First-principles data

AsBi (C2/m) / PBEsol / mean bond length between the Bi site and its 3 nearest neighbours 2.904 Å